Simulation summary

compound, case, functional, remark, thermochemical threshold energy at 0 K [eV]
dissociative ionization of gas-phase InH₃(OH₂) by electron impact to give InH₂(OH₂)⁺ + H + 2e⁻, -, r2SCAN-D4//ωB97X-D3(BJ), not checked against measurements, 8.88
electron-impact ion-pair formation from gas-phase Si₂H₅Cl giving rearranged SiH₂ClSiH₂⁺ and H⁻, parent molecule: chlorodisilane, PBE0-D3(BJ)//ωB97X-D3(BJ), not checked against measurements, 10.28
reaction RuO₂H(g) + e⁻ → Ru(O)H⁻(g) + O(g), -, ωB97M-V//ωB97X-D3(BJ), "not checked against measurements; unsure, as CCSD(T) disagrees; a ground state's spin is unsure", 3.50
reaction InBr₃(CO)(g) + e⁻ → InBr₂(CO)(g) + Br⁻(g), -, ωB97M-V//ωB97X-D3(BJ), not checked against measurements, 0.00